Calculated properties

wurtzite GaN (P63mc), Li on Ga's site next to interstitial F, charge -1, atom: N with 1 F at 1.49 Å and 3 Ga at 1.95 to 1.99 Å, 1.5 Å from the defect by r2SCAN => ground-state q_Bader(N) -0.83 e, defect-induced change in the Bader charge on nitrogen 0.78 e